1. GaAlPAs (Pmm2), Zn substituting for Al, 1 in 8: r²SCAN substitution energy 1.37 eV
2. WMoSe2Te2 (P-6m2, no. 187), bismuth at the selenium position (BiSe), 1/8 substitution: PBE+D3(BJ) computed widest gap near the Fermi level 0.478 eV, computed gap between filled and empty levels 0.000 eV
3. CoAgCu (I4mm, no. 107): LDA volume 12.4 Å³ per atom
4. ZrSnS2Se2 (Pm, no. 6), neutral sulfur vacancy defect (VS) (next to 1 Sn and 2 Zr), periodic cell with 24 atoms: r²SCAN+rVV10 (remark: doubtful) density of states within about 0.4 eV of the Fermi level 0.177 states/eV per atom
5. MgZn2As2P4 (P-42m, no. 111): LDA volume 20.3 Å³ per atom
6. AlCdZr2Ni4In2 (Amm2): GGA-PBEsol volume 16.2 Å³ per atom
7. BeZn2S2Se (Imm2, no. 44): GGA-PBEsol volume 18.4 Å³ per atom
8. BiSb3Se2Te4 (Cm, no. 8), freestanding sheet, 2 layers thick: PBE+D3(BJ) ionization potential 4.84 eV
9. Sn5Ge3Si2 (R3m): PET-OMat-S (machine-learned potential) formation energy 0.12 eV per atom
10. W4Mo2Ir3Ag3 (Pm, no. 6), neutral silver-on-iridium antisite (AgIr) (next to 2 Ag, 2 Ir, 4 Mo and 4 W), periodic cell with 24 atoms: r²SCAN mean outward shift of the defect site's first shell of neighbours 0.028 Å, largest shift of a host atom 0.060 Å
11. Ge (germanium) (I4/mmm, no. 139), (100)-oriented surface, 10.3 Å film with H-terminated surfaces: LDA distance between the film's outermost nuclei other than H 7.846 Å, shortest distance between two atoms other than H 2.427 Å
12. (010) alpha-tin(II) sulfide surface (Pnma, no. 62), t_film = 8.1 Å: PET-OMat-S (machine-learned potential) surface energy 0.29 J/m²
13. (10-10) MnFeTe2 surface (P-3m1, no. 164), t_film = 14.4 Å: GGA-PBE largest spin moment on one atom 3.632 μB
14. Mn2V2O7 (manganese(II) pyrovanadate) (C2/m, no. 12): WC net magnetic moment 0.91 μB per atom
15. (110) chalcopyrite AGS surface (I-42d, no. 122), t_film = 8.2 Å: PBE0@PBE electron affinity 3.59 eV
16. wurtzite CdSe (P63mc), (11-20) surface, 4.3 Å film: HSE06@PBE electron affinity 3.55 eV [lab value: CdSe (hexagonal, P63mc): electron affinity = 4.95 eV]